Computed values

LiNbO3-type LiTaO3, vanadium on the tantalum site by HSE06 hybrid DFT → distance from the V atom to its nearest neighbour, O (charge -3) 2.06 Å, displacement of the V atom from the lattice site (charge -3) 0.10 Å
gas-phase dissociative ionization e⁻ + Mg(NMe2)(OH) → Mg(OH) + NMe2⁺ (rearranged) + 2 e⁻ by CCSD(T)//ωB97X-D3(BJ) (remark: not checked against measurements) → thermochemical threshold energy at 0 K 8.67 eV
clean InN(000-1)-2×2 with In adatoms, reaction N2H4(g) → N2H3* + H* (dissociative adsorption; N2H3 goes to the In adatom and H to the N rest atom) at an adatom and the nearest rest atom (bare In and bare N), 1.30 nm² cell by transition-state theory on rev-vdW-DF2//r2SCAN+rVV10 (remark: r2SCAN+rVV10 missed its lab check on barriers) → log10 of the rate constant of crossing the barrier in s⁻¹ (from the adsorbed state, 400 °C) 12.1, log10 of the rate constant of crossing the barrier in s⁻¹ (from the adsorbed state, 550 °C) 12.2, log10 of the rate constant of crossing the barrier in s⁻¹ (from the adsorbed state, 700 °C) 12.3
splitting of Si(OH)3–CH3 (a cluster mimicking low-k organosilica) at the Si–C bond by HF2⁻ under aqueous conditions, 6 additional explicit H₂O, etchant at 1 mol L⁻¹, associative reaction path by r2SCAN-D4/SMD//B3LYP-D4 (remark: this method missed its lab check) → Gibbs energy barrier at 25 °C (largest rise from the reactants or any minimum reached first) 139.0 kJ/mol, log10 of the Eyring rate per bond in s⁻¹ (25 °C, 1 mol/L of etchant) -11.6
(V_O + H) near the interface of cation-terminated In0.5Ga0.5As(001) with overlying Al2O3, 0.1 Å beneath interface 1 in In0.5Ga0.5As, upper cation-terminated (001) In0.5Ga0.5As–Al2O3 interface by TASK (remark: one site in one model; one charge is only metastable; the passivant doesn't stay bonded at the defect; the same calculation in HSE06 missed its lab check) → transition level above valence band of In0.5Ga0.5As (+1/0) 1.19 eV, transition level above valence band of In0.5Ga0.5As (+1/-1) 1.14 eV, transition level above valence band of In0.5Ga0.5As (0/-1) 1.08 eV
anatase (TiO2), cobalt on the titanium site (CoTi), total magnetic moment 3 μB for q = +2 and 2 μB for q = +1, metastable configuration at q = +1 by DD-r2SCAN (remark: the same atoms are lower as another defect; the spin is unsure; such values missed their lab check) → relaxation energy (charge +2, from the geometry of charge +1) 0.72 eV, Huang Rhys factor (charge +2, from the geometry of charge +1) 14, effective phonon energy (charge +2, along the +2/+1 configuration coordinate) 42 meV, relaxation energy (charge +1, from the geometry of charge +2) 0.81 eV, Huang Rhys factor (charge +1, from the geometry of charge +2) 15, effective phonon energy (charge +1, along the +2/+1 configuration coordinate) 43 meV
wurtzite ZnS doped with 16.7% Mg on the cation sites, single-domain, fully relaxed Zn40Mg8S48 supercell, one special quasi-random structure by r2SCAN+rVV10 (remark: not checked against measurements) → piezoelectric constant d33 3.4 pm/V, piezoelectric constant d31 -2.0 pm/V, piezoelectric constant d15 -5.7 pm/V, piezoelectric constant d33,f of a clamped film (along c) 2.10 pm/V
Mg3CdTe4 in P-43m, Ta on Cd's site, an ordered alloy by HSE06 hybrid DFT (remark: spin-orbit coupling matters here, and is left out; less sure for a partly filled d or f shell; the host's gap may be too narrow) → transition level above valence band (+2/+1) 0.61 eV, transition level below conduction band (+2/+1) 2.14 eV, transition level above valence band (+1/0) 2.13 eV, transition level below conduction band (+1/0) 0.62 eV
pyridine adsorbed on hydroxylated tetragonal SrTiO3(001), SrO-ended, with 3.3 OH that bridge two Sr and 3.3 lattice OH per nm², coverage 0.83 per nm², intact by rev-vdW-DF2//r2SCAN+rVV10 (remark: not checked against measurements; the real surface's reconstruction is left out; the surface is metastable, as it has a lower form) → adsorption energy (negative if bound) -0.69 eV
Ge atom inserted into amorphous ZrO2, q = +2, EF = Eg/2 above the VBM, average of the lowest-energy sites of all cells by HSE06 on r2SCAN geometries (remark: not checked against measurements; a learned potential made the glass) → solution energy (against a free Ge atom) -3.92 eV
wurtzite GaN, phosphorus–lithium defect pair (PN–LiGa), in the q = -2 charge state by r2SCAN meta-GGA (remark: such values missed their lab check, which had only other elements) → initial-state Ga 2p binding-energy shift from the perfect crystal (mean over 3 atoms 2.9 Å from the defect's centre) -0.78 eV, initial-state Ga 2p binding-energy shift from the perfect crystal (mean over 5 atoms 3.2 Å from the defect's centre) -0.94 eV, initial-state Ga 2p binding-energy shift from the perfect crystal (mean over 3 atoms 3.7 Å from the defect's centre) -0.94 eV
α-Al2O3, lanthanum–hafnium defect pair (LaAl–HfAl), most favourable atomic arrangement for each defect charge by HSE06 hybrid DFT (remark: not checked against measurements) → relaxation volume (charge +1, Fermi level at the valence band top) 28.4 Å³, relaxation volume (charge +1, Fermi level at the conduction band bottom) 36.6 Å³, slope of the formation energy with tensile biaxial strain in the (001) plane (charge +1, Fermi level at the valence band top) -812 meV/%, slope of the formation energy with tensile strain under uniaxial stress along [100] (charge +1, Fermi level at the valence band top) -284 meV/%